PtBa4SI2 in #10 / GGA-PBEsol / D(E) averaged from about 0.2 eV below to about 0.2 eV above EF 0.803 states/eV per atom
EuCa6 in R-3 / HSEsol / theoretical bandgap 0.00 eV
InZrN2 in Imma / MACE-MPA-0 (machine-learned potential) / isotropic aggregate VS 2.865 km/s / Debye temperature derived from elastic moduli 408.0 K
Y2C3N6 in #12, (001)-plane biaxial strain: +1.2% / PET-OMat-S (machine-learned potential) / E_strain 1.778 meV atom⁻¹ / average in-plane stress (tensile positive) 1.735 GPa
CuLaGe in #187 / PBEsol+SOC / D(E) averaged from about 0.2 eV below to about 0.2 eV above EF 0.645 states/eV per atom
ordered Ge0.875Si0.125 in #8, +2.25% strain applied along the [100] axis / rSCAN / atomic volume 22.9 Å³/atom
magnesium orthosilicate in #164, -0.75% strain applied along the [1-100] axis / DFT-LDA / theoretical bandgap 4.81 eV [lab value: unstrained Mg2SiO4 (forsterite, Pnma): band gap = 8.7 eV (300 K, normal-incidence specular reflectance)]
Ga5FeLa in #123 / HSE03 (remark: not the ground state; doubtful) / D(E) averaged from about 0.2 eV below to about 0.2 eV above EF 0.357 states/eV per atom
Be4CsAs3 in #123 / GGA-PBEsol / hole effective mass (harmonic mean over directions) 0.245 m_0 / G_VRH 36.64 GPa / Young's modulus (Voigt–Reuss–Hill average) 88.16 GPa / second-order elastic constant C11 132.7 GPa / second-order elastic constant C12 7.51 GPa
CuCo2NbTi in #26 / r²SCAN+rVV10 / D(E) averaged from about 0.4 eV below to about 0.4 eV above EF 0.775 states/eV per atom
BiZnSrF in #129, (001)-plane biaxial strain: +0.5% / Hartree-Fock / E_strain 0.460 meV atom⁻¹ / average in-plane stress (tensile positive) 0.565 GPa
In4GaN5 in R-3m / r²SCAN / calculated density 8.276 g/cm^3 / average nearest-neighbour interatomic distance 2.277 Å / a-axis lattice constant 3.237 Å / length of lattice vector c 39.73 Å / mean distance d_avg of the 6 nearest atoms from the N site 2.292 Å
InCdAu6Sc8 in #12 / rMS-RPBEl / theoretical bandgap 0.00 eV
carbon monoxide in #62 / DFT-LDA / electron effective mass m* 1.73 m_0
WRuO4 in #109 / r²SCAN / calculated density 8.783 g/cm^3 / average nearest-neighbour interatomic distance 1.933 Å / a-axis lattice constant 6.773 Å / length of lattice vector c 5.751 Å / mean distance d_avg of the 6 nearest atoms from the Ru site 2.030 Å
CH4N2O in #62 / r²SCAN+D3(BJ) / atomic volume 7.9 Å³/atom
MoWS3Se, sheet, uniaxially strained in-plane by -2%, normal to a shortest lattice vector / HSE / electron effective mass m* 0.40 m_0
BiYC3N6 in #8 / PET-OMAD-S (machine-learned potential) / bulk elastic modulus 95 GPa
K2BaSnI6 in R3, at 2 GPa / HSE / atomic volume 43.9 Å³/atom
Au2Cu7 in #162 / EAM (force field) / second-order elastic constant C44 20.67 GPa / ν_VRH 0.421 / longitudinal wave speed cL in a polycrystal 3.441 km/s / isotropic aggregate VS 1.274 km/s / Debye temperature derived from elastic moduli 182.2 K
Ge3ZrO8 in #111 / M06-SX / theoretical minimum direct energy gap 4.054 eV
Zr4Ti4CuAg3 in Cm, +1.5% biaxial strain in the (010) plane / GGA-PBEsol / D(E) averaged from about 0.4 eV below to about 0.4 eV above EF 0.877 states/eV per atom / E_strain 3.462 meV atom⁻¹ / average in-plane stress (tensile positive) 2.074 GPa
SnMg8Si3O16 in #6 / DD-r²SCANH / theoretical bandgap 7.24 eV
SnSrCs2GeTe4 in #8 / mBJ / electron effective mass m* 0.40 m_0
Ag2SrGeS4 in #31, (100)-plane biaxial strain: -1.5% / GGA-PBEsol / hole effective mass (harmonic mean over directions) 0.827 m_0 / E_strain 1.187 meV atom⁻¹ / average in-plane stress (tensile positive) -0.500 GPa
C12H8AuN5O3 in #5 / r²SCAN+D3(BJ) / atomic volume 11.2 Å³/atom
SnAlAuSe4 in #82 / r²SCAN / hole effective mass (harmonic mean over directions) 0.297 m_0 / G_VRH 13.54 GPa / Young's modulus (Voigt–Reuss–Hill average) 36.02 GPa / second-order elastic constant C11 48.94 GPa / second-order elastic constant C12 22.74 GPa
YNi4SnAl2 in R-3m / r²SCAN / second-order elastic constant C33 98.27 GPa / second-order elastic constant C44 30.92 GPa / ν_VRH 0.320 / longitudinal wave speed cL in a polycrystal 4.722 km/s / isotropic aggregate VS 2.430 km/s / Debye temperature derived from elastic moduli 324.4 K
AlCa2SbO6 in #225 / GGA-PBEsol / electron effective mass m* 0.33 m_0
Cu3Lu3SeS5 in #157 / r²SCAN+D3(BJ) / electron effective mass m* 0.78 m_0
CdBaS2O8 in #148 / MS-PBEl / theoretical bandgap 5.19 eV
Cd4S2SeTe in #156 / HSE / theoretical bandgap 0.84 eV